Computed values

Crystal, Case, Theory, Substitution energy [eV]
ilmenite cadmium metastannate, "substitutional hafnium on the tin site (HfSn), 1 in every 8 substituted", DFT-PBEsol, -4.95